Calculated properties

- ordered Ga₀.₂Al₀.₈P (space group Imm2, no. 44), under 1 GPa pressure: GGA-PBEsol longest distance from Ga to its first shell of neighbours 2.354 Å, change in volume -1.119 %
- LiLaPbP2 (space group Pmmm): GGA-PBE volume 22.2 Å³ per atom
- AuCu₃Sn₄ (space group Pmma, no. 51): PET-OMat-S (machine-learned potential) volume 20.7 Å³ per atom
- Hf3SnS8 (space group P2/m): PBE+D3(BJ) volume 21.9 Å³ per atom
- Cs2SiF6 (space group Fm-3m), at 10 GPa: HSE06@PBE calculated band gap 10.45 eV
- NaCu₂NiF₇ (space group C2/c, no. 15): PBE+U lattice constant a 12.17 Å, lattice constant b 7.395 Å, lattice constant c 7.105 Å, β of the conventional cell 121.8 °
- TiNbMo₂ (space group Imm2, no. 44), +1.6% uniaxial strain parallel to [100]: r2SCAN meta-GGA longest distance from Ti to its first shell of neighbours 3.239 Å, mean transverse strain -0.497 %
- Na₂NiCl₄ (space group I4₁/amd, no. 141), +1.5% (001) biaxial strain: GGA-PBEsol (remark: doubtful) spin polarisation near the Fermi level -99.68 %